Calculated properties

Task: estimate the SevenNet-l3i5 (machine-learned potential) result for InAlS3 [P63/mmc].
Answer: G_Hill 27.89 GPa, Young's modulus E in the Hill approximation 74.93 GPa, C11 112.7 GPa, C12 80.25 GPa, C13 50.47 GPa and C33 129.1 GPa

Task: estimate the r2SCAN result for CaZrO2I2 [P4mm, no. 99].
Answer: calculated minimum direct energy gap 2.755 eV

Task: estimate the LDA result for tetradymite-type Sb2SeTe2 (biaxial ε∥ = +1.5%, (0001) plane).
Answer: lowest zone-centre optic mode frequency (negative when imaginary) 54.87 cm^-1

Task: estimate the PBE result for Ga2AlNP2 [Imm2, no. 44].
Answer: lowest zone-centre optic mode frequency (negative when imaginary) 90.08 cm^-1

Q: What does GFN1-xTB (tight binding) give for GaAs [P63/mmc, no. 194]?
A: The bulk elastic modulus is 65 GPa.
Experiment gives GaAs (phase not stated) a bulk modulus of 75.5 GPa (298 K, cubic, from single-crystal elastic constants).

Q: What does PBEsol give for Na2MgSe2 [Ibam, no. 72]?
A: The maximum distance from Se to its first-shell neighbors is 3.313 Å.

Q: What does PBEsol give for SrFe2P2 [I4/mmm, no. 139] (2.5 GPa)?
A: The V/N is 15.4 Å3/atom.

Q: What does GLLB-SC give for ordered SnS1.25Se0.75 [P3m1, no. 156] (biaxial ε∥ = +2%, (0001) plane)?
A: The me* is 0.37 m0.

Task: estimate the PBE result for Zr5C3Si2 [R-3m, no. 166] (12 GPa).
Answer: calculated Eg 0.00 eV

Task: estimate the PBEsol result for Mg3SSeTe [P3m1, no. 156].
Answer: lowest zone-centre optic mode frequency (negative when imaginary) 37.32 cm^-1, ε∞ (isotropic average) 4.949 and polarization-averaged long-wavelength refractive index 2.225

Q: What does MACE-MPA-0 (machine-learned potential) give for In2TeN [Imma]?
A: The formation enthalpy is 0.25 eV atom⁻¹.

Task: estimate the PBEsol result for semi-Heusler MnCuSb (remark: not the ground state).
Answer: V/N 17.8 Å3/atom

Q: What does PBE give for KSbN2O8 [R-3, no. 148] (biaxial ε∥ = -3%, (0001) plane)?
A: The calculated Eg is 2.51 eV.

Task: estimate the r2SCAN+D3(BJ) result for SnPtS4 [P3m1, no. 156].
Answer: bulk elastic modulus 43 GPa

Task: estimate the PW91 result for ordered BaPd2P0.5As1.5 [P4mm, no. 99] (remark: doubtful: it includes the strain energy of another functional's geometry).
Answer: formation enthalpy -0.79 eV atom⁻¹

Task: estimate the PBE result for ordered Li0.5K0.5F [P4/mmm, no. 123].
Answer: formation enthalpy -2.56 eV atom⁻¹

Q: What does PBE give for HfSi2O6 [C222] (at 8 GPa)?
A: The V/N is 15.9 Å3/atom.

Task: estimate the r2SCAN+D3(BJ) result for a 2D form of ordered AsSbS0.5Te2.5 (remark: doubtful).
Answer: IP 5.33 eV

Task: estimate the PET-MAD-S 1.6 (machine-learned potential) result for TiPtSi2 [Pmn21, no. 31] ((001) in-plane biaxial strain of +3%, no out-of-plane cell relaxation).
Answer: strain energy Es 26.26 meV/atom and avg. in-plane stress (+ = tension) 8.389 GPa

Task: estimate the WC result for NaMg14Nb [P-6m2, no. 187].
Answer: calculated Eg 0.00 eV

Q: What does LDA give for InB2N2P [P3m1, no. 156]?
A: The V/N is 10.7 Å3/atom.

Q: What does PBE give for ordered In0.8Ga0.2As0.4P0.6 [I-4m2, no. 119]?
A: The V/N is 26.5 Å3/atom.

Task: estimate the PBE result for K2TeCl3Br3 [R3m].
Answer: formation enthalpy -1.31 eV atom⁻¹

Task: estimate the PBE result for a 2D form of InSe (in-plane strain: +1.5%, biaxial).
Answer: IP 5.87 eV

Task: estimate the EAM (force field) result for CoCu2Al [R3m].
Answer: lowest zone-centre optic mode frequency (negative when imaginary) 60.38 cm^-1

Q: What does rev-vdW-DF2 give for PtGeSb2Te5 [P3m1] (+0.75% biaxial strain in the (0001) plane)?
A: The cell parameter a is 4.192 Å, the lattice parameter c is 16.73 Å, the D_calc is 7.495 g/cm3, the average nearest-neighbor distance ⟨dNN⟩ is 2.916 Å, the shortest Pt–X distance (X in the first shell) is 2.778 Å and the maximum distance from Pt to its first-shell neighbors is 2.786 Å.

Q: What does LDA give for ordered Ge0.5Si0.5O2 [Cmmm, no. 65] (+2% [100] uniaxial strain)?
A: The strain energy Es is 4.992 meV/atom and the tension-positive uniaxial stress is 9.735 GPa.

Task: estimate the PBEsol result for Ti2TaVO8 [Cmm2, no. 35].
Answer: magnetic moment per atom 0.17 μB/atom

Q: What does PBE give for a sheet of Ta3S5Te (remark: doubtful)?
A: The work function Φ is 5.22 eV.

Task: estimate the GW (G0W0 from PBE) result for Y2SeTe2 [P-6m2, no. 187] (constrained to the Y2STe2 lattice).
Answer: calculated Eg 1.44 eV

Q: What does PBEsol give for Si2CGe [P3m1, no. 156] (biaxial ε∥ = -0.5%, (0001) plane)?
A: The near-Fermi-level density of states (DOS, window half-width ≈ 0.4 eV) is 0.209 states/eV per atom, the strain energy Es is 0.684 meV/atom and the avg. in-plane stress (+ = tension) is -0.951 GPa.

Task: estimate the r2SCAN result for ordered W0.375Mo0.625N [C2/m, no. 12] (+1% [001] uniaxial strain).
Answer: near-Fermi-level density of states (DOS, window half-width ≈ 0.4 eV) 0.421 states/eV per atom, strain energy Es 1.406 meV/atom and tension-positive uniaxial stress 4.379 GPa